Calculated properties

[HSE06 ΔSCF on r²SCAN+rVV10 geometries] clean (001) face of HfO2 in the monoclinic phase, surface Hf atom (bonded to 4 O, and to O of the adsorbate; 0.9 Å below the adsorbate-free surface's top heavy atom) beside intact adsorbed iPrOH, at a coverage of 0.95/nm² (remark: its lab check passed, but had no case like this; the surface is metastable, as it has a lower form; its calibration, in a metal, may not carry over; at best metastable, as a reacted form is lower; a bond of the surface opens; less sure for a transition metal in a compound): E_B(Hf 4f7/2) (adsorbate-free surface E_vac = 0, calibrated to one experimental line) = 22.39 eV